DFT results

We ran HSE on a (010) film of Hf5TaC6 (about 15 Å thick ({110} on the underlying cubic axes), with Ge for the outermost C) and found that its calculated band gap is 0.00 eV.